Crystal & Symmetry & Case & Functional & Remark & Result & expt. \\
\hline
Si nitride Si-N bond cleavage by H3PO4 + H3O⁺ (SiF3-N(SiH3)2 cluster, water as solvent) & - & 3 further explicit waters, etchant at 1 mol/L, its parts already together, associative path & ωB97M-V/C-PCM//B3LYP-D4 & this method missed its lab check; ωB97M-V's Si-N barriers are far below those from measured etch rates & Gibbs free energy barrier at 25 °C (largest rise from the reactants or any preceding minimum) 41.7 kJ/mol; log10 of the per-bond transition state theory rate in s⁻¹ at 25 °C with 1 M preformed etchant complex 5.5 & - \\
alpha-Al2O3 & R-3c & C on Al's site, charge -1, atom: O with 1 C at 1.50 Å and 3 Al at 1.94 to 2.12 Å, 1.5 Å from the defect & PBEsol ΔSCF on r2SCAN geometries & such values missed their lab check & EB(O 1s) − EB(O 1s, perfect crystal) 0.49 eV & - \\
reaction CH2CH* + O* → CH2C* + OH* on the Ru(10-15) surface & - & - & optB88-vdW//rev-vdW-DF2 & the same calculation in rev-vdW-DF2 missed its lab check & activation energy relative to the separately adsorbed reactants 1.26 eV & - \\
amorphous In-Zn oxide (In:Zn = 5:1) & - & Zn atom (bonded to 4 O; 3.55 Å from the defect) at an O vacancy holding one H (charge +1; as H on metal; the missing O was bonded to 4 In and 1 Zn; nearest metals Zn at 1.9 Å, In at 2.4 Å, In at 2.6 Å, In at 2.8 Å and In at 2.8 Å) & r²SCAN & such values missed their lab check; a learned potential made the glass & C_Q (e²qQ/h) of ⁶⁷Zn 17.6 MHz; electric field gradient asymmetry parameter 0.55 & - \\
additional aluminum atom in the amorphous SiO2 matrix & - & charge 0, mean over cells' lowest sites & HSE06 on r2SCAN geometries & not checked against measurements; a learned potential made the glass & solution energy referenced to the isolated Al atom -1.76 eV & - \\
Cu & Fm-3m & (430) surface, unreconstructed, vicinal to (110) & r2SCAN+rVV10 on rescaled PBEsol geometries & not checked against measurements & γ_surf 2.2 J/m^2 & Cu (Fm-3m): mean surface energy = 1.65 J/m² (solid-vapor) \\
zinc-blende GaAs & F-43m & N on As's site next to interstitial H, in its lowest form at each charge & HSE & - & Fermi level above EV at which the stable charge state changes between +1 and 0, for a hydrostatic volume change of -1.5% 0.993 eV; Fermi level above EV at which the stable charge state changes between +1 and 0, for a hydrostatic volume change of +1.5% 1.024 eV; (+1/0) transition level above the valence band maximum under -2% biaxial (001) in-plane strain, for the lowest-energy orientation 0.904 eV; (+1/0) transition level above the valence band maximum under +2% biaxial (001) in-plane strain, for the lowest-energy orientation 0.895 eV; thermodynamic transition level (+1/0) relative to the valence band maximum, uniaxial stress along [110] giving -1% strain, energetically preferred orientation 0.935 eV; thermodynamic transition level (+1/0) relative to the valence band maximum, uniaxial stress along [110] giving +1% strain, energetically preferred orientation 0.974 eV & - \\
the gas-phase dissociative ionization e⁻ + SiCl2(SMe) → SiCl(SMe) + Cl⁺ + 2 e⁻ & - & - & CCSD(T)//ωB97X-D3(BJ) & not checked against measurements & reaction threshold energy from thermochemistry at 0 K 15.66 eV & - \\
diffusion of the Co self-interstitial along the coincidence interface of Si-terminated CoSi2(111) with two sheets of graphene & - & matched at 3:7 surface cells, rotated by 10.9°, graphene strained by 0.1% and 0.1% & rev-vdW-DF2 & the same calculation in r2SCAN missed its lab check; an idealized interface; not relaxed in its magnetic state & defect segregation energy with respect to bulk CoSi2 (negative = bound) -0.27 eV & - \\
hydroxylated (010) surface of β-Ga2O3 with OH densities of 5.8 nm⁻² (terminal) and 5.8 nm⁻² (bridging) & - & surface Ga atom (bonded to 5 O, and to O of the adsorbate; 1.8 Å below the adsorbate-free surface's top heavy atom) beside the adsorbed product of the step O-H* + MoO2Cl2 → O-MoO2Cl* + HCl, coverage 0.73 per nm² & PBEsol ΔSCF on r2SCAN+rVV10 geometries & its lab check passed, but had no case like this; its calibration, in a metal, may not carry over; the product may have lower forms & EB(Ga 2p3/2) (adsorbate-free surface E_vac = 0, calibrated to one experimental line) 1122.25 eV & - \\
SiH2N(C(CH3)(NCH3))(CH3)* → Me-amd* + SiH2* on Si-terminated RhSi(011) (MnP-type, b < a < c) & - & Me-amd: N,N'-dimethylacetamidinate & RPBE//rev-vdW-DF2 & not checked against measurements & energy of reaction with all species adsorbed separately 0.10 eV & - \\
β-Si3N4(0001) with 6.0 NH2 and 6.0 NH per nm² & - & O atom (in C6O6W; bonded to C, and to Si of the surface) of reacted W(CO)6 (turned into C6H2NO6W (with NH2 from the slab, on Si)), coverage 0.67 per nm² & r2SCAN ΔSCF on r2SCAN+rVV10 geometries & its lab check passed, but had no case like this; other products may be lower & EB(O 1s) (adsorbate-free surface E_vac = 0, calibrated to one experimental line) 536.47 eV & - \\
breaking of the Si-O bond in a cluster model of SiO2, SiF3-OSi(OH)2F, on reaction with OH⁻ in the aqueous phase & - & 3 further explicit waters, etchant at 1 mol/L, associative path & PBE0-D3(BJ)/SMD//B3LYP-D4 & this method missed its lab check; the change with temperature is unreliable & base-10 logarithm of the per-bond Eyring rate in s⁻¹ at 80 °C and an etchant concentration of 1 mol L⁻¹ 2.2 & - \\
amorphous In-Ga-Zn oxide (In:Ga:Zn = 2:1:1) & - & Ga atom (bonded to 4 O at 1.82 to 1.87 Å), defect-free, quenched sample 5 & LAK on r2SCAN geometries & such values missed their lab check; a learned potential made the glass & C_Q (e²qQ/h) of ⁷¹Ga -6.3 MHz & - \\
CoCp(CO) adsorbed on Co/Si-terminated CoSi(100) & - & - & optB88-vdW//rev-vdW-DF2 & the same calculation in rev-vdW-DF2 missed its lab check; some starts fell apart, so it may be short-lived & formation energy w.r.t. Co(s) + CH4(g) + H2O(g) + H2(g) 5.55 eV & - \\
two H trapped at one O vacancy in amorphous In–Ga–Zn–O with an In:Ga:Zn cation ratio of 1:2:1 & - & Fermi level at the conduction band minimum, against ½O2 and ½H2 & DD-PBE0 & a learned potential made the glass; not checked against measurements & site-to-site standard deviation of the formation energy in charge state +2 0.31 eV; site-to-site standard deviation of the formation energy in charge state 0 0.32 eV & - \\
amorphous InGaZnO4 of low density (4.75 g/cm³) & - & O atom (bonded to 3 In; 3.18 Å from the defect) at an O vacancy (charge 0; the missing O was bonded to 2 In, 1 Ga and 1 Zn; nearest metals Zn at 1.8 Å, Ga at 1.9 Å, In at 2.6 Å, In at 2.6 Å and Ga at 3.3 Å) & r²SCAN & not checked against measurements; a learned potential made the glass; with the core hole its sign may differ & ΔEB(O 1s, initial state) with respect to the pristine-film O average 0.13 eV; O 1s binding energy shift in the initial-state approximation, relative to the same atom without the defect 0.20 eV & - \\
Mn adatom on free-standing graphene with a divacancy having 4 edge C atoms substituted by O & - & where it lands & r2SCAN+rVV10 & this method missed its lab check & atom-to-midplane distance of the sheet 0.69 angstrom & - \\
4H-silicon carbide & #186 & Mn_Si, 4H polytype, quasi-cubic (k) Si site, charge -2, 5 unpaired electrons & HSE & - & Mn-C bond length (4 nearest C atoms) 2.06 angstrom; Mn–C bond-stretching stiffness for each of the 4 C atoms closest to Mn 8.4 eV/Å² & - \\
intermediate in the aqueous cleavage of the Si-O bond of Si(OSiH3)(OH)2-OSiH3 (a cluster model of SiO2) by NH2OH (by its O) & - & 3 further explicit waters, etchant at 1 mol/L, associative path; at this point: adduct & ωB97M-V/SMD//B3LYP-D4 & - & Si–O(leaving group) Wiberg bond index 0.57; IAO charge on the central Si atom 1.85 e; leaving O atom charge (IAO) -1.03 e & - \\
the gas-phase reaction SiH3(NHiPr) → SiH3(NH2) + propene & - & - & r2SCAN-D4//PBE0-D3(BJ) & not checked against measurements & one-step enthalpy of the transition state relative to the reactants at 298 K 282.9 kJ/mol & - \\
CF3 on Si(100)-(2×1) where every dimer carries one OH on one atom and one H on the other, the OH always on the same side of the row & - & coverage 0.85 per nm², intact & ωB97M-V//r2SCAN+rVV10 & not checked against measurements; at best metastable, as a reacted form is lower in r2SCAN+rVV10; a bond of the surface opens & binding energy to the surface (negative if bound) -1.07 eV & - \\
Mo & Im-3m & free-standing 0.63 nm thick (100) film, 4 atomic layers, with 10.1 F atoms/nm² adsorbed in an ordered layer on the top face, 300 K, current along [011] & PBEsol on rescaled r2SCAN geometries & not checked against measurements & ballistic conductance per width G/W at -0.2 eV relative to the Fermi level 8.33 G₀/nm; ballistic conductance per width G/W at -0.1 eV relative to the Fermi level 7.21 G₀/nm; ballistic conductance per width G/W at +0.1 eV relative to the Fermi level 6.97 G₀/nm; ballistic conductance per width G/W at +0.2 eV relative to the Fermi level 7.39 G₀/nm & - \\
regular Si-O bond near the interface of SiO2 on the polar faces of 4H-SiC & - & 0.1 Å into the amorphous SiO2 from interface 1, the Si face, (0001), of 4H-SiC against SiO2, total charge 0, reaction: Si-O + H2 → Si-H + H-O & RPBE + transition-state theory with a kT/h prefactor & one path at one site in one model; the reactants have a lower arrangement; not checked against measurements & log10 of the zero-point-energy-corrected forward reaction frequency in Hz (s⁻¹) at 125 °C -0.6; log10 of the zero-point-energy-corrected forward reaction frequency in Hz (s⁻¹) at 400 °C 5.2 & - \\